When a (110) slab of intermetallic Mg4PdGa [F-43m, cubic] is calculated with r²SCAN, the E_surf is 0.98 J/m².
When the (110) surface of Mg4Ag3Tl [P4/mmm] is calculated with r²SCAN, the E_surf is 0.78 J/m².
We ran r²SCAN on a (111) slab of intermetallic Zr6Rh7Ga16 [Fm-3m, cubic] and found that its E_surf is 1.58 J/m².
We ran r²SCAN on a (103) slab of CeCo2Si2 (cerium cobalt silicide) [I4/mmm, tetragonal] and found that its E_surf is 1.61 J/m².
When a (40-3) slab of Co2Ta4Se13 (cobalt tantalum selenide) [C2/m, monoclinic] (ISPIN = 1) is calculated with r²SCAN+rVV10, the E_surf is 0.27 J/m².
When a (100) slab of ordered TiGe0.25Si0.75 [P21/m, monoclinic] is calculated with r²SCAN, the E_surf is 1.80 J/m².
When the (10-11) surface of InAlSe3 [P61] is calculated with r²SCAN+rVV10, the E_surf is 0.51 J/m².
When the (11-23) surface of YPt2B [P6222] is calculated with r²SCAN, the E_surf is 1.95 J/m².
We ran PBEsol on a (211) slab of inverse perovskite Ca3TlN and found that its E_surf is 0.91 J/m².
We ran r²SCAN on the (310) surface of TmRh3B [Pm-3m] and found that its E_surf is 2.43 J/m².
When the (100) surface of Fe5Si2B [I4/mcm] is calculated with r²SCAN, the E_surf is 2.37 J/m².
When the (210) surface of RbLaSiS4 [Pnma] is calculated with r²SCAN, the E_surf is 0.28 J/m².